DFT results

Formula  Space group  Case  Theory  ΔE_sub [eV]
chalcopyrite CdGeAs2  I-42d  Ga substituting for Cd, 1 in 8  HSE06  0.5
In4Ga3P6As  R3m  Ge substituting for P (site 1 of 6), 1 in 18  r²SCAN+rVV10  1.3